First-principles data

LAK on r2SCAN geometries predicts that an O atom (bonded to 4 In at 2.14 to 2.27 Å) in amorphous In-Ga-O with In:Ga = 1:1 (defect-free, melt-quenched sample 3) (remark: such values missed their lab check; a learned potential made the glass) has a ¹⁷O NMR quadrupolar coupling parameter C_Q of 1.95 MHz.

DFT-PBEsol predicts that Mn segregated to the coincidence interface between Ru(0001) and Ta-terminated TaN(0001) in the WC structure (areal solute density 1/1.01 nm⁻², commensurate 16:13 surface cells, θ = 13.9°, ε(TaN) = 2.2%, 2.2%) (remark: the same calculation in r2SCAN missed its lab check; an idealized interface, with no sites tried inside the TaN; the conductor would break within itself first) has a change in Griffith work of interfacial separation per solute atom (Rice-Wang, negative if embrittling), solute on the ruthenium fracture surface of -0.14 eV.

LC-ωPBE-D3(BJ)/SMD//B3LYP-D4 gives HF + Si(OH)3(OAl(OH)2(H2O)) → Si(OH)4 + AlF(OH)2(H2O) (in water) (1 mol dm⁻³ in pure water, undissociated forms, no explicit solvent) (remark: checked against only a few measurements; the continuum hydrates HF too weakly) a ΔrG(25 °C) of -38.7 kJ/mol.

HSE06 on r2SCAN geometries gives an O atom (bonded to 2 In and 1 Zn at 1.91 to 2.07 Å) in amorphous 3:1:2 indium-gallium-zinc oxide (defect-free, melt-quenched sample 1) (remark: such values missed their lab check; a learned potential made the glass) a ¹⁷O NMR quadrupolar coupling parameter C_Q of 4.68 MHz.

HSE06 on r2SCAN geometries gives an In atom (neighbours O at 2.13, 2.13, 2.17, 2.19, 2.24 and 2.25 Å; nearest metal Ga at 3.10 Å; 5.23 Å from the defect) at an O vacancy (charge +1; the missing O was bonded to 1 In, 1 Ga and 1 Zn; nearest metals In at 2.3 Å, Zn at 2.3 Å, Ga at 2.6 Å, Zn at 3.2 Å and Zn at 3.4 Å) in low-density amorphous InGaZnO4 (5.53 g/cm³) (remark: a learned potential made the glass; it may ionize in a larger cell) a s-projected atomic spin population (PAW sphere) of 0.003 electrons, a p-orbital spin population in the atom's PAW sphere of 0.000 electrons and an on-site d spin population (PAW sphere) of 0.000 electrons.

HSE06-D3(BJ)//r2SCAN+rVV10 gives the reaction GaCH3(g) → GaCH3* (adsorption of a growth species) on clean AlN(0001)-2×2 with Al adatoms (1.00 nm² cell) (remark: not checked against measurements; includes a rearrangement of the surface) an adsorption energy E_ads (negative if bound) of -3.02 eV.

r2SCAN+rVV10 predicts that trimethylaluminium on clean Ti(0001) (coverage 0.84 per nm², reacted: split into AlC3H7 (on Ti) and 2 × H (on Ti), 2 C-H bonds opened) (remark: this method missed its lab check; the slab's magnetism is unchecked; the slab's magnetism is probably much exaggerated; counts from the monomer, though the vapour can be largely dimers; other products may be lower) has an adsorption energy of the reacted state relative to the gas-phase molecule (negative if exothermic) of -4.44 eV.

r2SCAN-D4//ωB97X-D3(BJ) predicts that gas-phase WO(OH) fragmentation yielding WO and OH (remark: not checked against measurements; a ground state's spin is unsure) has a bond dissociation energy D_0 of 5.24 eV.